When B2V3 (space group P4/mbm, no. 127) is calculated with DFT-PBEsol, the lattice constant a is 5.676 Å and the unit cell dimension c is 2.984 Å. In the lab, it shows a = 5.745, c = 3.032 Å (D5a, tetragonal).
We ran PET-MAD-S 1.6 (machine-learned potential) on BiGaHf2Pt2 (space group I-42d, no. 122) and found that its shear modulus (VRH average) is 51.87 GPa, its isotropic Young's modulus in the Voigt–Reuss–Hill (VRH) scheme is 137.6 GPa, its elastic tensor component C11 is 189.4 GPa, its elastic tensor component C12 is 101.7 GPa, its elastic tensor component C13 is 102.3 GPa and its elastic tensor component C33 is 200.1 GPa.
We ran MS-B86bl on ZrTi4Pt (space group Cmmm) (remark: doubtful: it includes the strain energy of another functional's geometry) and found that its E_form is -0.36 eV/atom.
When La5TlSe4 (space group I4/m) is calculated with DFT-r2SCAN, the atomic volume is 29.9 Å³ per atom.
When a neutral O interstitial in LaTiO3 (space group R-3c) (30-atom cell) is calculated with DFT-HSE06, the DOS within ~0.4 eV of EF is 0.260 states/eV per atom.
When the (11-20) facet of HgS3Te2Zn4 (space group R3m, no. 160) (t_film = 8.1 Å) is calculated with DFT-HSE06, the calculated band gap is 2.35 eV.
When a Bi(C) center in copper(I) tetracyanoborate (CuBC4N4) (space group P-43m, no. 215) (substitution level 1/16) is calculated with DFT-PBEsol (remark: doubtful), the net spin magnetic moment per cell is 0.333 Bohr magnetons and the largest local magnetic moment (spin contribution) is 0.047 Bohr magnetons.
We ran DFT-HSE06 on a Vac(Zr)⁰ center in a sheet of zirconium tetrafluoride (ZrF4) (40-atom host supercell) and found that its ionization potential is 10.32 eV.
We ran rev-vdW-DF2 on Bi2HgSn (space group R-3m, no. 166) and found that its Debye temperature from elastic constants is 124.1 K.
When a Vac(Se)⁰ center (site 3 of 4) in Mo2Se8TiW (space group Imm2, no. 44) (24-atom host supercell) is calculated with DFT-r2SCAN, the DOS within ~0.4 eV of EF is 0.345 states/eV per atom.
When an As(Si) center (site 5 of 8) in CGe3Si8 (space group P3m1, no. 156) (substitution level 1/32) is calculated with DFT-HSE06, the calculated energy separation between the highest filled and lowest empty states is 0.000 eV.
We ran DFT-r2SCAN on a W(Mo)⁰ center (next to 4 Mo and 4 W) in Mo3NbW2 (space group Cmmm, no. 65) (36-atom supercell, elemental reference states) and found that its E_form is -0.05 eV.
When the (110) facet of AuNbRh (space group I4mm, no. 107) (t_film = 7.1 Å) is calculated with DFT-HSE06, the DOS within ~0.2 eV of EF is 0.533 states/eV per atom.
When a Cu(i)⁰ center in AgBiCa (space group Cmc21, no. 36) (24-atom host supercell) is calculated with vdW-DF2, the calculated energy separation between the highest filled and lowest empty states is 0.000 eV.
When the (10-10) facet of Al3Hf3Ni2Pd (space group P-62m, no. 189) (t_film = 12.0 Å) is calculated with DFT-PBEsol, the work function is 4.03 eV.
When Al4NP3 (space group Cm) is calculated with DFT-r2SCAN, the lattice constant a is 12.20 Å, the lattice parameter b is 3.673 Å, the unit cell dimension c is 6.366 Å and the interaxial angle β in the conventional cell is 100.7 deg.
We ran rVV10 on a Te(Se) center (site 1 of 3) in monoclinic arsenic selenide (substitution level 1/24) and found that its calculated maximum bandgap in the neighbourhood of the Fermi energy is 0.940 eV and its calculated energy separation between the highest filled and lowest empty states is 0.940 eV. Experiment gives undoped As2Se3 (P21/c) a band gap of 2.1 eV (crystalline).
We ran DFT-r2SCAN on Hf7Ru2Ti (space group P1, no. 1) and found that its DOS within ~0.4 eV of EF is 0.967 states/eV per atom and its energy of mixing ΔE_mix (reference states: Ti4Ru and Hf4Ru, both in space group I4/m) is 9.396 meV per atom.
When a Na(Ta)⁰ center (site 1 of 2) in NaO9Sr2Ta3 (space group P-3m1, no. 164) (45-atom supercell, elemental reference states) is calculated with DFT-HSE06 (remark: doubtful: it includes the strain energy of another functional's geometry), the E_form is -0.71 eV.
We ran vdW-DF3-opt1 on a film with its surfaces parallel to the (010) planes of AgLa2Si (film thickness ~9 Å, plane indexed on the ordered lattice, Cu replacing the outermost Ag atoms) and found that its calculated band gap is 0.00 eV.
We ran HSE06+D3(BJ) on As2SSb4Te3 (space group Cm, no. 8) (remark: doubtful: it includes the strain energy of another functional's geometry) and found that its energy of mixing ΔE_mix (reference states: Sb2AsS2 and Sb2AsTe2, both in space group C2/m) is 15.34 meV per atom.
When the (101) surface of Mg2Sc2Zr (space group I4/mmm) (9.5 Å film) is calculated with DFT-HSE06 (remark: doubtful: it includes the strain energy of another functional's geometry), the surface energy is 1.35 J m-2.
We ran MACE-MPA-0 (machine-learned potential) on scandium niobate (ScNbO4) (space group Cmmm, no. 65) and found that its atomic volume is 12.3 Å³ per atom.
When Rh2Sn2Sr (space group I4/mmm, no. 139) is calculated with MS-PBEl, the DOS within ~0.2 eV of EF is 0.368 states/eV per atom.